Calculated properties

Crystal & Space group & Method & Stiffness matrix element C11 [GPa] & Stiffness matrix element C12 [GPa] & Stiffness matrix element C13 [GPa] & Stiffness matrix element C33 [GPa] & Stiffness matrix element C44 [GPa] \\
\hline
Rb2SrSnS4 & I-42m & PBEsol & 45.61 & 2.48 & 9.44 & 73.66 & -0.27 \\
CdCN2 & C2/m & PBEsol & 119.4 & 61.51 & 81.24 & 264.3 & 11.79 \\